| Crystal | Space group | Case | Method | Remark | Calculated band gap [eV] | experiment |
|---|---|---|---|---|---|---|
| tetragonal Al2CdTi | P4/mmm, tetragonal | - | HSE06 | - | 0.00 | - |
| ScInNb2O8 | P2 | 1 + 1 superlattice | HSE06 | - | 3.86 | - |
| orthorhombic AsGd2O8V | Pmma, orthorhombic | 2 + 2 superlattice | HISS | - | 5.68 | - |
| SnPbO2 | Pm | 1 + 1 superlattice | LDA | - | 1.44 | - |
| rhombohedral ordered Zn0.5Cd0.5CN2 | R-3m, rhombohedral | 1 + 1 superlattice | PBEsol | - | 2.13 | - |
| hexagonal TiS2 (titanium disulphide) | P63/mmc, hexagonal | - | v2-sregTM | - | 0.00 | TiS2 (CdI2 type, P-3m1): band gap = 0.3 eV (single crystal) |
| monoclinic ordered ZnSn0.5Ge0.5As2 | Pc, monoclinic | 2 + 2 superlattice | HSE06 | doubtful: a label or description may not fit the structure that was computed | 0.72 | - |
| tetragonal YPt2B2C (yttrium platinum borocarbide) | I4/mmm, tetragonal | - | HISS+SOC | - | 0.00 | band gap = 0 eV (LuNi2B2C type, a metal, no gap) |